Simulation summary

Within r²SCAN+U+rVV10, Cs3RbMn2Cl9 (P-3m1, trigonal) is found to have a states at the Fermi level per eV per atom of its element (Mn 3d) of 0.48 and a states at the Fermi level per eV per atom of its element (Cl 3p) of 0.21. Within r²SCAN+rVV10, La2ScTe2S2 (I4/mmm, tetragonal) is found to have a permittivity at 633 nm (ε1) of 9.0 and a permittivity at 633 nm (ε2) of 1.8. Within DFT (r2SCAN), Sr12MgZn6 (Im-3, cubic) is found to have a bulk modulus of 18 GPa. Within DFT (r2SCAN), Ni8P2S (C2/m, monoclinic) is found to have a states at the Fermi level per eV per atom of its element (Ni 3d) of 0.56, a states at the Fermi level per eV per atom of its element (P 3p) of 0.25 and a states at the Fermi level per eV per atom of its element (S 3p) of 0.49. Within DFT (r2SCAN), CaPdGa2Al4 (P4/mmm, tetragonal) is found to have a reflectance (450 nm) of 55 %, a reflectance (550 nm) of 46 %, a reflectance (633 nm) of 48 % and a reflectance (650 nm) of 48 %. CaScGe (P4/nmm, tetragonal) was studied in DFT (r2SCAN), where its net magnetic moment equals 0.33 μB/atom. Within DFT (r2SCAN), NiRh2Sn6 (P2_1/c, monoclinic) is found to have a nearest neighbours (Ni–Sn) of 2.53 Å and a nearest neighbours (Rh–Sn) of 2.64 Å. AuSbF6 (Fm-3m) was studied in DFT (r2SCAN), where its elastic constant (C11) equals 36.8 GPa, its elastic constant (C12) equals 29.7 GPa and its elastic constant (C44) equals -0.4 GPa. Within DFT (r2SCAN), Zr3Rh2Ga4 (P-6) is found to have a mean interband ε2 from 800 to 2500 nm of 35. Within r²SCAN+rVV10, GaSn5Te6 (C2/m, monoclinic) is found to have a plasma frequency of 3.76 eV, a rms Fermi velocity of 7.44 ×10⁵ m/s, a resistivity times mean free path of 27.5 ×10⁻¹⁶ Ω m², a lowest plasma frequency of 3.56 eV, a highest plasma frequency of 3.94 eV and a resistivity times mean free path along best axis of 26.0 ×10⁻¹⁶ Ω m². Within DFT (r2SCAN), Cu5Ge2Se7 (C2) is found to have an electrons per atom (filled shells, Cu 3d) of 9.7, a band centre from the Fermi level (filled shells, Cu 3d) of -2.17 eV, an electrons per atom (filled shells, Ge 4s) of 1.4, a band centre from the Fermi level (filled shells, Ge 4s) of -9.80 eV, an electrons per atom (filled shells, Ge 4p) of 2.2 and an electrons per atom (filled shells, Se 4p) of 4.6. monoclinic TaNi3 was studied in DFT (r2SCAN), where its shear modulus equals 97.0 GPa, its Young's modulus equals 257 GPa, its Poisson ratio equals 0.32, its density equals 12.4 g/cm³, its hydrostatic bulk modulus equals 244 GPa and its universal anisotropy index equals 0.36.